## Pt₂Se₃ (R3̄m)
r2SCAN+rVV10 results
square root of the per-axis mean-square displacement (MSD) of Pt at 0 K: 0.029 angstrom
square root of the per-axis mean-square displacement (MSD) of Se at 0 K: 0.038 angstrom

## Br₂Cu₂O₅Te₂ (P4̄)
r2SCAN results
square root of the per-axis mean-square displacement (MSD) of Cu at 0 K: 0.045 angstrom
square root of the per-axis mean-square displacement (MSD) of Te at 0 K: 0.037 angstrom
square root of the per-axis mean-square displacement (MSD) of Br at 0 K: 0.055 angstrom
square root of the per-axis mean-square displacement (MSD) of O at 0 K: 0.062 angstrom

## ordered Ba₀.₅Sr₀.₅MoO₄ (I4̄m2)
r2SCAN results
square root of the per-axis mean-square displacement (MSD) of Ba at 0 K: 0.038 angstrom
square root of the per-axis mean-square displacement (MSD) of Sr at 0 K: 0.044 angstrom
square root of the per-axis mean-square displacement (MSD) of Mo at 0 K: 0.039 angstrom
square root of the per-axis mean-square displacement (MSD) of O at 0 K: 0.071 angstrom

## CuK₂NbS₄ (Fddd)
r2SCAN+rVV10 results
square root of the per-axis mean-square displacement (MSD) of K at 0 K: 0.070 angstrom
square root of the per-axis mean-square displacement (MSD) of Cu at 0 K: 0.054 angstrom
square root of the per-axis mean-square displacement (MSD) of Nb at 0 K: 0.040 angstrom
square root of the per-axis mean-square displacement (MSD) of S at 0 K: 0.060 angstrom

## Ag₄O₅Te (I4/m)
r2SCAN results
square root of the per-axis mean-square displacement (MSD) of Ag at 0 K: 0.045 angstrom
square root of the per-axis mean-square displacement (MSD) of Te at 0 K: 0.030 angstrom
square root of the per-axis mean-square displacement (MSD) of O at 0 K: 0.064 angstrom

## MgSe₃Zr (P2₁/m)
r2SCAN+rVV10 results
square root of the per-axis mean-square displacement (MSD) of Mg at 0 K: 0.062 angstrom
square root of the per-axis mean-square displacement (MSD) of Zr at 0 K: 0.041 angstrom
square root of the per-axis mean-square displacement (MSD) of Se at 0 K: 0.043 angstrom

## RbBO2 (R-3c)
r2SCAN results
square root of the per-axis mean-square displacement (MSD) of Rb at 0 K: 0.052 angstrom
square root of the per-axis mean-square displacement (MSD) of B at 0 K: 0.060 angstrom
square root of the per-axis mean-square displacement (MSD) of O at 0 K: 0.069 angstrom

## CuO₇P₂Pb (P2₁/c)
r2SCAN results
square root of the per-axis mean-square displacement (MSD) of Pb at 0 K: 0.037 angstrom
square root of the per-axis mean-square displacement (MSD) of Cu at 0 K: 0.042 angstrom
square root of the per-axis mean-square displacement (MSD) of P at 0 K: 0.041 angstrom
square root of the per-axis mean-square displacement (MSD) of O at 0 K: 0.060 angstrom

## Ca6ZrS8 (Fm-3m)
r2SCAN results
square root of the per-axis mean-square displacement (MSD) of Ca at 0 K: 0.051 angstrom
square root of the per-axis mean-square displacement (MSD) of Zr at 0 K: 0.039 angstrom
square root of the per-axis mean-square displacement (MSD) of S at 0 K: 0.051 angstrom

## AgInMn₂S₄ (I4̄2m)
r2SCAN results
square root of the per-axis mean-square displacement (MSD) of Ag at 0 K: 0.055 angstrom
square root of the per-axis mean-square displacement (MSD) of Mn at 0 K: 0.052 angstrom
square root of the per-axis mean-square displacement (MSD) of In at 0 K: 0.043 angstrom
square root of the per-axis mean-square displacement (MSD) of S at 0 K: 0.054 angstrom

## AgAuSe₄ (P2/c)
r2SCAN results
square root of the per-axis mean-square displacement (MSD) of Ag at 0 K: 0.052 angstrom
square root of the per-axis mean-square displacement (MSD) of Au at 0 K: 0.035 angstrom
square root of the per-axis mean-square displacement (MSD) of Se at 0 K: 0.045 angstrom

## Zr2Se3S3 (Pm)
r2SCAN+rVV10 results
square root of the per-axis mean-square displacement (MSD) of Zr at 0 K: 0.036 angstrom
square root of the per-axis mean-square displacement (MSD) of Se at 0 K: 0.041 angstrom
square root of the per-axis mean-square displacement (MSD) of S at 0 K: 0.054 angstrom

## Nd4Si2O7Se3 (I41/amd)
r2SCAN results
square root of the per-axis mean-square displacement (MSD) of Nd at 0 K: 0.034 angstrom
square root of the per-axis mean-square displacement (MSD) of Si at 0 K: 0.041 angstrom
square root of the per-axis mean-square displacement (MSD) of O at 0 K: 0.056 angstrom
square root of the per-axis mean-square displacement (MSD) of Se at 0 K: 0.043 angstrom

## Ir₃Mg₃Si₈ (F4̄3m)
r2SCAN results
square root of the per-axis mean-square displacement (MSD) of Mg at 0 K: 0.061 angstrom
square root of the per-axis mean-square displacement (MSD) of Ir at 0 K: 0.027 angstrom
square root of the per-axis mean-square displacement (MSD) of Si at 0 K: 0.048 angstrom

## NbRhSi (Pnma)
r2SCAN results
square root of the per-axis mean-square displacement (MSD) of Nb at 0 K: 0.033 angstrom
square root of the per-axis mean-square displacement (MSD) of Rh at 0 K: 0.031 angstrom
square root of the per-axis mean-square displacement (MSD) of Si at 0 K: 0.043 angstrom

## Ho₂S₄Zn (Pnma)
r2SCAN results
square root of the per-axis mean-square displacement (MSD) of Ho at 0 K: 0.036 angstrom
square root of the per-axis mean-square displacement (MSD) of Zn at 0 K: 0.049 angstrom
square root of the per-axis mean-square displacement (MSD) of S at 0 K: 0.052 angstrom

## Br₉Nb₃Tl₂ (C2/m)
r2SCAN+rVV10 results
square root of the per-axis mean-square displacement (MSD) of Tl at 0 K: 0.048 angstrom
square root of the per-axis mean-square displacement (MSD) of Nb at 0 K: 0.037 angstrom
square root of the per-axis mean-square displacement (MSD) of Br at 0 K: 0.049 angstrom

## chalcopyrite copper gallium sulfide (I4̄2d)
r2SCAN results
square root of the per-axis mean-square displacement (MSD) of Cu at 0 K: 0.052 angstrom
square root of the per-axis mean-square displacement (MSD) of Ga at 0 K: 0.042 angstrom
square root of the per-axis mean-square displacement (MSD) of S at 0 K: 0.048 angstrom

## CaP₂S₆ (C2/c)
r2SCAN results
square root of the per-axis mean-square displacement (MSD) of Ca at 0 K: 0.063 angstrom
square root of the per-axis mean-square displacement (MSD) of P at 0 K: 0.050 angstrom
square root of the per-axis mean-square displacement (MSD) of S at 0 K: 0.061 angstrom

## CdCl₂F₂Rb₂ (I4/mmm)
r2SCAN+rVV10 results
square root of the per-axis mean-square displacement (MSD) of Rb at 0 K: 0.051 angstrom
square root of the per-axis mean-square displacement (MSD) of Cd at 0 K: 0.039 angstrom
square root of the per-axis mean-square displacement (MSD) of Cl at 0 K: 0.062 angstrom
square root of the per-axis mean-square displacement (MSD) of F at 0 K: 0.073 angstrom

## Bi₂MgO₄ (C2/m)
r2SCAN results
square root of the per-axis mean-square displacement (MSD) of Bi at 0 K: 0.032 angstrom
square root of the per-axis mean-square displacement (MSD) of Mg at 0 K: 0.054 angstrom
square root of the per-axis mean-square displacement (MSD) of O at 0 K: 0.058 angstrom

## calcium pyrovanadate (P1̄)
r2SCAN results
square root of the per-axis mean-square displacement (MSD) of Ca at 0 K: 0.051 angstrom
square root of the per-axis mean-square displacement (MSD) of V at 0 K: 0.039 angstrom
square root of the per-axis mean-square displacement (MSD) of O at 0 K: 0.062 angstrom

## CoCrGaO₄ (P4₁22)
r2SCAN+U results
square root of the per-axis mean-square displacement (MSD) of Co at 0 K: 0.039 angstrom
square root of the per-axis mean-square displacement (MSD) of Ga at 0 K: 0.035 angstrom
square root of the per-axis mean-square displacement (MSD) of Cr at 0 K: 0.035 angstrom
square root of the per-axis mean-square displacement (MSD) of O at 0 K: 0.050 angstrom

## Sb10Se3 (R-3m)
r2SCAN+rVV10 results
square root of the per-axis mean-square displacement (MSD) of Sb at 0 K: 0.043 angstrom
square root of the per-axis mean-square displacement (MSD) of Se at 0 K: 0.048 angstrom

## Ni₄SiTb (Cmmm)
r2SCAN results
square root of the per-axis mean-square displacement (MSD) of Tb at 0 K: 0.033 angstrom
square root of the per-axis mean-square displacement (MSD) of Ni at 0 K: 0.041 angstrom
square root of the per-axis mean-square displacement (MSD) of Si at 0 K: 0.047 angstrom

## Cu2MgSnTe4 (I-42m)
r2SCAN+rVV10 results
square root of the per-axis mean-square displacement (MSD) of Cu at 0 K: 0.054 angstrom
square root of the per-axis mean-square displacement (MSD) of Mg at 0 K: 0.063 angstrom
square root of the per-axis mean-square displacement (MSD) of Sn at 0 K: 0.040 angstrom
square root of the per-axis mean-square displacement (MSD) of Te at 0 K: 0.041 angstrom

## ordered LiGa₀.₅Al₀.₅Se₂ (I4̄)
r2SCAN results
square root of the per-axis mean-square displacement (MSD) of Li at 0 K: 0.094 angstrom
square root of the per-axis mean-square displacement (MSD) of Ga at 0 K: 0.045 angstrom
square root of the per-axis mean-square displacement (MSD) of Al at 0 K: 0.053 angstrom
square root of the per-axis mean-square displacement (MSD) of Se at 0 K: 0.046 angstrom

## yttrium disilicate (P2₁/m)
r2SCAN results
square root of the per-axis mean-square displacement (MSD) of Y at 0 K: 0.036 angstrom
square root of the per-axis mean-square displacement (MSD) of Si at 0 K: 0.040 angstrom
square root of the per-axis mean-square displacement (MSD) of O at 0 K: 0.056 angstrom

## sodium orthoantimonate (P2/c)
r2SCAN results
square root of the per-axis mean-square displacement (MSD) of Na at 0 K: 0.064 angstrom
square root of the per-axis mean-square displacement (MSD) of Sb at 0 K: 0.030 angstrom
square root of the per-axis mean-square displacement (MSD) of O at 0 K: 0.054 angstrom

## AsCrSe₃ (Pnma)
r2SCAN+rVV10 results
square root of the per-axis mean-square displacement (MSD) of Cr at 0 K: 0.043 angstrom
square root of the per-axis mean-square displacement (MSD) of As at 0 K: 0.048 angstrom
square root of the per-axis mean-square displacement (MSD) of Se at 0 K: 0.043 angstrom

## CaGeIrO6 (P-31c)
r2SCAN results
square root of the per-axis mean-square displacement (MSD) of Ca at 0 K: 0.048 angstrom
square root of the per-axis mean-square displacement (MSD) of Ge at 0 K: 0.035 angstrom
square root of the per-axis mean-square displacement (MSD) of Ir at 0 K: 0.027 angstrom
square root of the per-axis mean-square displacement (MSD) of O at 0 K: 0.054 angstrom

## sanguite (potassium copper trichloride)
r2SCAN results
square root of the per-axis mean-square displacement (MSD) of K at 0 K: 0.070 angstrom
square root of the per-axis mean-square displacement (MSD) of Cu at 0 K: 0.054 angstrom
square root of the per-axis mean-square displacement (MSD) of Cl at 0 K: 0.065 angstrom